DFT results

Formula; Symmetry; System; Theory; Remark; Result
zirconium tantalum germanide Zr2TaGe2; P4/mbm, #127; neutral Ta vacancy, 40-atom simulation cell, with respect to the elemental phases; r2SCAN; -; defect formation enthalpy ΔHf 2.38 eV
francium tin iodide Fr2SnI4; I4/mmm, #139; (100) face, film thickness 9.2 Å; HISS+SOC; -; VBM depth below vacuum 5.09 eV
La4Ag3Cu intermetallic; P4/mmm, #123; -; PET-OMAD-S (machine-learned potential); -; formation enthalpy -0.31 eV/atom
Y3Co2Al9 intermetallic; Immm, #71; -; LDA; -; density of states N(E) averaged over approximately EF ± 0.4 eV 0.440 states/eV per atom
barium strontium tungsten oxide BaSrW2O8; I-4, #82; -; PET-OMat-S (machine-learned potential); -; "Voigt–Reuss–Hill shear modulus 25.04 GPa; VRH Young's modulus 65.58 GPa; max. Γ phonon freq. (computed cell) 868.3 cm^-1; ΔE_mix vs. I41/a BaWO4 and I41/a SrWO4 9.810 meV atom⁻¹; isotropic Poisson ratio (VRH) 0.309; polycrystalline longitudinal elastic wave velocity vl 3.878 km s⁻¹"
Ti2PBi; P63/mmc; (11-20) surface, 7.3 Å film; r2SCAN; -; density of states N(E) averaged over approximately EF ± 0.2 eV 0.653 states/eV per atom
Sb2STe2; P2/m, #10; atomically thin sheet, 2 monolayers; rev-vdW-DF2; -; VBM depth below vacuum 5.19 eV
Rh4Pt5Zn intermetallic; P4/mmm, #123; -; WC; -; computed E_gap 0.00 eV
MgPd6Zn5 intermetallic; Cmmm, #65; -; PBEsol; -; "density of states N(E) averaged over approximately EF ± 0.4 eV 0.250 states/eV per atom; Voigt–Reuss–Hill shear modulus 59.16 GPa; VRH Young's modulus 157.4 GPa; isotropic Poisson ratio (VRH) 0.331; polycrystalline longitudinal elastic wave velocity vl 4.880 km s⁻¹; aggregate shear-wave velocity VS 2.454 km s⁻¹"
ScHf2Ga9 intermetallic; P4/mmm, #123; neutral antisite Ga on the Sc sublattice, 48-atom supercell; HSE06; -; density of states N(E) averaged over approximately EF ± 0.4 eV 0.314 states/eV per atom
CuHg2BSe4; I-4; Zn substituting for Cu, 1 in 5; BLYP; doubtful: it includes the strain energy of another functional's geometry; ΔE_sub -0.58 eV
TaNi3 intermetallic; P63/mmc, #194; (10-10) face, film thickness 8.8 Å; HSE06; -; computed E_gap 0.00 eV
lithium thallium selenide LiTlSe2; I-42d, #122; -; HSE06; -; computed smallest valence-to-conduction band gap at the same k-point 1.691 eV
D023 Ag3Mg; -; (100) face, film thickness 6.1 Å; r2SCAN; -; "mean distance to the closest neighbouring atom 2.849 Å; vertical distance between the film's topmost and bottommost nuclei 4.168 Å; shortest interatomic contact 2.817 Å"
CoO2; R-3m; sheet, 2 layers; LDA; -; WF 7.95 eV
SnSi5C4Ge2; Pmm2, #25; neutral Si vacancy (site 5 of 5), 48-atom supercell; HSEsol; -; density of states N(E) averaged over approximately EF ± 0.4 eV 0.065 states/eV per atom